First-principles data

CdGeI$_4$ [Pm, No. 6], two-dimensional structure, 2L by HSE06@PBE -> computed band gap 2.61 eV
HfTi2N3 [P-3m1], neutral B interstitial, 24-atom cell, from the pure elements by DFT-LDA (remark: doubtful: it includes the strain energy of another functional's geometry) -> formation energy 4.25 eV
ordered Cd$_{0.25}$Hg$_{0.25}$Zn$_{0.5}$S [P3m1, No. 156], (11-20)-oriented surface, thickness t = 7.9 Å by DFT (PBE) (remark: doubtful: it includes the strain energy of another functional's geometry) -> surface energy 0.29 J/m²
alpha-scandium, (0001)-oriented surface, thickness t = 12.7 Å by DFT (PBEsol) -> mean distance to the nearest neighbour 3.124 Å, distance between the film's outermost nuclei 10.06 Å, shortest distance between two atoms 3.108 Å
ordered YSc$_2$Al$_{0.5}$Ga$_{0.5}$N$_4$ [Cmmm, No. 65] by DFT (PBEsol) -> transverse speed of sound in a polycrystal 5.067 km/s, elastic Debye temperature 739.1 K
2H graphite (carbon), two-dimensional structure, 2L by r²SCAN+rVV10 -> cleavage energy 0.40 J/m²
AuAsP$_2$Se$_7$ [C2, No. 5], two-dimensional structure, 2L by hybrid DFT (HSE06) -> computed smallest direct gap 0.635 eV
SrMn$_2$As$_2$ [P-3m1, No. 164], (11-20)-oriented surface, thickness t = 4.0 Å by DFT (PBE) (remark: not the ground state) -> density of states within about 0.2 eV of the Fermi level 0.668 states/eV per atom, spin polarisation near the Fermi level -44.66 %, largest spin moment on one atom 3.532 μB
ordered WS$_{0.25}$Se$_{1.75}$ [Cm, No. 8], two-dimensional structure, 2L by HSE06@PBE (remark: doubtful) -> electron affinity 3.18 eV
Mo$_2$Si$_3$C$_5$ [Imm2, No. 44] by vdW-DF-cx -> density of states within about 0.4 eV of the Fermi level 0.353 states/eV per atom
hafnium monocarbide, thin film exposing the (001) face, thickness ~12 Å, Nb replacing the outermost Hf atoms by DFT (PBEsol) -> work function 3.79 eV
ordered Sr$_{0.5}$Ca$_{0.5}$ [P4/mmm, No. 123] by DFT (PBEsol) -> computed band gap 0.00 eV